First-principles data

compound  space group  case  functional  remark  result
amorphous In2O3 (a-In2O3)  -  In atom (bonded to 6 O at 2.13 to 2.30 Å), quenched sample no. 1, free of defects  LAK on r²SCAN geometries  such values missed their lab check, which had only other elements; a learned potential made the glass  indium-115 quadrupolar coupling C_Q 104 MHz
C  Fd-3m, No. 227  pure shear stress on the (110) plane in the [1-10] direction  RPBE  the same calculation in r2SCAN missed its lab check; another distortion may set in much earlier  theoretical strength in shear τth (first local maximum of the Cauchy stress) 126.7 GPa
amorphous InGaZnO4 (a-InGaZnO4)  -  Ga atom (neighbours O at 1.84, 1.85 and 1.87 Å; H at 1.57 Å; nearest metal Zn at 2.96 Å; 1.57 Å from the defect) at an O vacancy holding one H (charge +1; as H on metal; the missing O was bonded to 1 In, 1 Ga and 2 Zn; nearest metals Ga at 1.9 Å, In at 2.3 Å, Zn at 2.6 Å, Zn at 3.1 Å and In at 3.6 Å)  r2SCAN  not checked against measurements; a learned potential made the glass; includes a lasting rearrangement of the glass; without the cell's charged background, about 0.2 eV higher per unit of positive charge; with the core hole its sign may differ  Ga 1s XPS binding energy shift (initial-state approximation) referenced to the mean of all Ga sites in the defect-free film 0.00 eV; change in the atom's initial-state Ga 1s binding energy on introducing the defect -0.20 eV
regular-density glassy SiO2 (structure created by bond switching)  -  one H2 molecule, single-cell bottleneck, center-to-nearest-atom distance 2.37 Å in the pristine glass, closest approach 2.23 Å between H and O  transition-state theory on r²SCAN+rVV10  this method missed its lab check on average over such films; the glass is a bond-switching model; what the saddle joins is unconfirmed; uncertain by an order of magnitude or more; this model of silica is too open, and so too permeable  cell-specific log10 permeability (mol/(m s Pa), dilute gas, T = 25 °C) -16.7; cell-specific log10 permeability (mol/(m s Pa), dilute gas, T = 200 °C) -15.3; cell-specific log10 permeability (mol/(m s Pa), dilute gas, T = 400 °C) -14.6; cell-specific log10 permeability (mol/(m s Pa), dilute gas, T = 900 °C) -13.7
hydroxylated α-Al2O3(0001) surface with 15.3 bridging OH groups per nm²  -  gain peak (mostly the symmetric Si-H stretch of SiH3 bonded to O) in the infrared difference spectrum (after less before, reacting groups only, field normal to the surface, 20 cm-1 line width) of the step O-H* + SiH3(NSi2H6) → O-SiH3* + disilazane, cell covering 1.4 square nanometres  r²SCAN+rVV10  such values missed their lab check in r2SCAN+rVV10; the product may have lower forms  harmonic normal-mode frequency 2203 cm-1
Ru  P63/mmc, No. 194  substitutional Li on the Ru site at the maximum of the generalized stacking fault energy (GSFE) curve for 1/3[-12-10] slip on the (10-10) plane  r2SCAN  not checked against measurements  segregation energy at the site closest to the fault plane (negative = bound) -0.441 eV; minimum segregation energy among sites near the fault, negative if attractive -0.510 eV
diamond cubic Si  -  complex of Al on a lattice site and Au on a lattice site, net magnetization 2 μB (q = 0), 1 μB (q = -1)  DD-r²SCAN  the spin is unsure; from an extrapolated curve; such barriers missed their lab check, and real ones can be far lower  classical barrier for electron capture at charge state 0 (configuration-coordinate diagram) 0.37 eV; classical barrier for hole capture at charge state -1 (configuration-coordinate diagram) 0.44 eV
unsupported 8-cation-layer HfO2 (101) slab cleaved from the tetragonal P42/nmc phase  -  4 oxygen per 45 Å² of each face exchanged for 2 fluorine apiece, indices for lattice parameters 3.6, 3.6 and 5.2 Å  one-shot HSE06 on r²SCAN+rVV10 orbitals and geometries  not checked against measurements; it may have no barrier to the lower form; only metastable; the k-mesh can miss a band edge  EEA from the bulk CB edge on the high-vacuum-level side of the film 2.62 eV; Eea relative to the bulk conduction-band edge (face with the lower vacuum energy) 2.47 eV
Co  P63/mmc, No. 194  cleavage along a (0001) plane decorated with H interstitials, hydrogen sheet concentration 4.78/nm², equivalent to 1 in every 4 primitive planar cells, neutral supercell, split at an interlayer distance of 1.98 Å  PBEsol  -  largest magnetic moment on any atom after rigid separation by 2.2 Å 1.80 μ_B; largest magnetic moment on any atom after complete rigid separation 1.80 μ_B
non-crystalline Nb2O5  -  one He atom, most stable site in a single supercell, center 2.65 Å from the nearest unperturbed host atom, shortest guest–host distance d(He–O) = 2.68 Å  r²SCAN on r²SCAN+rVV10 geometries  not checked against measurements; a learned potential made the glass  solution energy E_sol (gas-phase reference, negative = bound) 0.06 eV
reactant complex of the gas-phase abstraction Ni(dmap)2 + H → Ni(CH3N(CH2)CH2CH(CH3)O)(dmap) + H2  -  doublet; dmap: 1-dimethylamino-2-propoxide  r²SCAN-D4//ωB97X-D3(BJ)  not checked against measurements  H − H(separated reactants) at 298 K -114.7 kJ mol⁻¹
surface dissociation step SiH2Cl* + * → SiH2* + Cl* on Co/Si-terminated CoSi2(110)  -  -  optB88-vdW//rev-vdW-DF2  not checked against measurements  reaction energy with each species adsorbed separately 0.10 eV
CO adsorbed on the clean Ir(111) surface  -  molecularly adsorbed at 0.98 per nm²  r²SCAN+rVV10  -  shortest adsorbate–surface C–Ir distance 1.83 Å; largest Δr(C–O) upon adsorption 0.021 Å
TiB2  P6/mmm, No. 191  Mo interstitial defect  r2SCAN  not checked against measurements; may not be converged with the cell's size; it pushes an atom of Ti off its site  E_sol(Mo) vs. bulk Mo 12.89 eV
hexagonal PtPb  -  crystal structure from r2SCAN  r²SCAN + SOC + Boltzmann transport with a constant mean free path  not checked against measurements  [ρ(B) − ρ(0)]/ρ(0) (orbital, B ⊥ J, mean of three axes, Bλ = 100 T nm) 0.94 %; [ρ(B) − ρ(0)]/ρ(0) (orbital, B ⊥ J, mean of three axes, Bλ = 1000 T nm) 34 %; orbital contribution to the longitudinal magnetoresistance at Bλ = 100 T nm, averaged over x, y and z 0.36 %; orbital contribution to the longitudinal magnetoresistance at Bλ = 1000 T nm, averaged over x, y and z 13 %
the gas-phase reaction Ti(N(CH3)2)4 → TiH(N(CH3)2)3 + CH3NCH2  -  -  transition-state theory on PBE0-D3(BJ) with Lindemann falloff  the same calculation in ωB97M-V missed its lab check on main-group rates  log10(k/s⁻¹) at 300 °C and 100 Pa N2 -6.0